According to rev-vdW-DF2, MoF5 on CH3/Mo(110) at a precoverage of 7.1 CH3/nm² (A = 1.12 nm²) (remark: the layer rearranges into a higher form than its reference, and a lower one may exist) has a net Bader charge on the adsorbate of -1.67 e, a work function change on adsorption of 1.29 eV and a highest harmonic wavenumber of the adsorbate of 569 cm-1.